First-principles data

formula & system & functional & remark & result \\
\hline
initially bare amorphous HfO2, then with 0.8 HF per nm² added & recoil ejection of HfF from the surface, COM kick to HfF along the outward normal, E_recoil = 27.29 eV, 5 Hf-O bonds to slab, group's Hf at depth 2.00 Å from topmost atom, A_cell = 1.19 nm², T = 0 K, one run & r2SCAN molecular dynamics & a learned potential made the glass & ΔE_pot at 10.3 fs 1.40 eV; ΔE_pot at 20.8 fs 3.81 eV; ΔE_pot at 31.3 fs 5.90 eV; ΔE_pot at 44.8 fs 8.21 eV; ΔE_pot at 58.3 fs 10.73 eV; ΔE_pot at 73.3 fs 11.48 eV \\
α-cristobalite SiO2(101), 2.4 nm⁻² OSiMe3 + 2.4 nm⁻² OH & one impact of a neutral 50 eV Ar atom, incident along the normal, on a line that passes 1.79 Å from H 0.4 Å above the top and 1.19 Å from H 0.1 Å below the top, slab at 0 K, depths below the host's highest atom, negative above it & r2SCAN molecular dynamics & one trajectory, not a mean & ΔE_pot at 423 fs 15.99 eV \\